RuPdP (ruthenium palladium phosphide) in F4̄3m, No. 216 by AM05 => average volume per atom 14.0 Å³ per atom
intermetallic Pt₂NiCu₉ in Cmmm, No. 65 by WC (remark: doubtful: it includes the strain energy of another functional's geometry) => formation enthalpy -0.06 eV atom⁻¹
intermetallic Co₂PdNi₄ in I4mm, No. 107 by PBEsol => N(E) within ~0.2 eV of EF 1.331 states/eV per atom, spin polarisation near the Fermi level -75.86 %, largest local magnetic moment (spin contribution) 1.797 μB
BaAu2SiS3Se in C2, C2 order with 40% unlike pairs by PBEsol => average volume per atom 24.3 Å³ per atom
intermetallic Au₄Ag₃In₃Sn₂ in R3m, No. 160 by PBEsol => cell parameter a 4.629 angstrom, unit-cell edge length c 43.31 angstrom, ρ 10.50 g/cc, mean nearest-neighbour distance 2.743 angstrom
Ca2LaNbO6 in C2/m, on the lattice of Sr2LaNbO6 by sX-LDA => calculated band gap Eg 4.21 eV
Li₂CeN₂ (lithium cerium nitride) in P3̄m1, No. 164 by r²SCAN => calculated band gap Eg 1.40 eV
intermetallic IrCu in Pm3̄m, No. 221 by HSE06 => B0 246 GPa
InSbSe₂ in P4/mmm, No. 123 by r²SCAN => cell parameter a 4.202 angstrom, unit-cell edge length c 5.884 angstrom, ρ 6.306 g/cc, mean nearest-neighbour distance 2.942 angstrom
AlBrI₂ in P1̄, No. 2, under 4 GPa pressure by PBE0 => calculated band gap Eg 4.15 eV
GaScO3 in R3m by MACE-MPA-0 (machine-learned potential) (remark: doubtful: the cell is unstable against strain in DFT) => elastic stiffness coefficient c11 221.6 GPa, elastic stiffness coefficient c12 218.9 GPa, elastic stiffness coefficient c13 64.21 GPa, elastic stiffness coefficient c33 238.8 GPa, elastic stiffness coefficient c44 45.62 GPa
UReB₃ (uranium rhenium boride) in P6₃/mmc, No. 194, +2.4% biaxial strain parallel to (0001) by SevenNet-l3i5 (machine-learned potential) (remark: without LO-TO splitting) => ω_max(Γ) 809 cm-1